Computed values

gamma-MoNi₃, (001) slab, 4.4 Å thick layer
functional: DFT-PBEsol
WF: 5.07 eV